First-principles data

Within HSE06+D3(BJ), Se substituting for S (site 6 of 6) in HfTiPtS6 in P3m1 (1 in 24) is found to have a calculated widest band gap in the vicinity of the Fermi level of 0.588 eV and a calculated gap between the highest occupied and lowest unoccupied levels of 0.588 eV.